According to TPSS, In2GaAlO6 in P-6m2 has a calculated bandgap of 1.82 eV.
At the PBEsol level, trigonal In3AlGa2P6 in #157 (+2% biaxial strain in the (0001) plane) (remark: without LO-TO splitting) shows a maximum zone-center phonon frequency (no LO-TO splitting) of 401 cm-1.
At the GFN1-xTB (tight binding) level, monoclinic ordered GaP0.4As0.6 in #8 (+4.5% uniaxial strain along [100], other dimensions held) shows a strain energy E_s of 15.83 meV per atom and a σ (uniaxial, tension positive) of 4.592 GPa.
According to r2SCAN, tetragonal YSc4N5 in #87 has a reciprocal of the direction-averaged inverse hole effective mass of 0.361 m_e, a Hill-averaged shear modulus G_H of 154.3 GPa, a polycrystalline Young's modulus (Hill) of 368.1 GPa, an elastic stiffness constant C11 of 400.8 GPa and an elastic stiffness constant C12 of 98.36 GPa.